## rock-salt CdS (Fm-3m)
r2SCAN results
calculated Eg^dir: 2.36 eV
experiment: CdS (greenockite, P63mc): band gap = 2.4 eV